DFT results

HSE06 gives the (110) surface of half-Heusler TaCoSn in F-43m (ending in TaCoSn over TaCoSn, from the bulk band edges) an electron affinity of 3.62 eV. r2SCAN with HSE06 band edges gives a C atom occupying a P lattice site in monoclinic InAl₂P₃ in Cc (4a (0.11, 0.42, 0.37), allowed μ_i giving the lowest defect ΔH_f) a formation energy with Fermi level in mid gap of 1.67 eV. r2SCAN+rVV10 predicts that orthorhombic InSbSe₃ (103) in Pnma (terminated by a half layer of Se over Se, In, Sb, Se, Sb, InSe, a half layer of Se and Se, from the bulk band edges) has an ionization potential of 5.94 eV. r2SCAN predicts that monoclinic Zr₂V₂C₃ in C2/m has a nearest neighbours (V–C) of 2.01 Å and a nearest neighbours (Zr–C) of 2.29 Å. r2SCAN gives a F atom occupying an O lattice site neighboring a Zr atom occupying a Hf lattice site in monoclinic hafnia a lowest energy found relative to the nearest pair (charge +1, 4.87 Å apart) of 0.01 eV and a lowest energy found relative to the nearest pair (charge +1, 4.98 Å apart) of 0.02 eV. r2SCAN+U predicts that the (110) surface of columbite-type NiV2O6 in Pbcn (ending in VO over O) has a moment within spheres of topmost atoms (Ni) of 1.64 μB. HSE06 gives S on Si's site next to interstitial Cl in diamond cubic Si in Fd-3m a binding energy (positive if they attract) (S_Si(0) + Cl_i(+1) → S_Si–Cl_i(+1)) of 2.01 eV and a binding energy (positive if they attract) (S_Si(0) + Cl_i(0) → S_Si–Cl_i(0)) of 2.10 eV. PBE0 gives a B atom occupying a Mg lattice site neighboring the Mg vacancy in rock-salt magnesium oxide a binding energy (positive if they attract) (B_Mg(+1) + v_Mg(+1) → B_Mg–v_Mg(+2)) of 0.74 eV, a binding energy (positive if they attract) (B_Mg(+1) + v_Mg(0) → B_Mg–v_Mg(+1)) of 1.04 eV, a binding energy (positive if they attract) (B_Mg(+1) + v_Mg(-1) → B_Mg–v_Mg(0)) of 1.46 eV and a binding energy (positive if they attract) (B_Mg(+1) + v_Mg(-2) → B_Mg–v_Mg(-1)) of 1.87 eV. r2SCAN+rVV10 gives a substitutionally disordered alloy of ZnCdTe (Zn content 10%) in P6₃mc a formation energy of -0.51 eV per atom. HSE06 gives a Li atom occupying a Hg lattice site in cubic ordered Hg₀.₂₅Cd₀.₇₅Se in P4̄3m a transition level above valence band (+1/0) of 0.01 eV, a transition level below conduction band (+1/0) of 1.06 eV, a transition level above valence band (0/-1) of 0.05 eV and a transition level below conduction band (0/-1) of 1.02 eV. r2SCAN predicts that the (213̄0) surface of hexagonal lanthanum indate (LaInO₃) in P6₃cm (terminated by In₀.₅O (out of LaInO₃) over a half layer of O, LaIn₀.₅O (out of LaInO), a half layer of O and LaInO₃, from the bulk band edges) has an electron affinity of 3.04 eV. HSE06 predicts that a substitutionally disordered alloy of Sr(Sc₀.₂₅Tb₀.₇₅)₂S₄ in Pnma (remark: 4f levels left out) has a calculated gap bowing of 0.01 eV.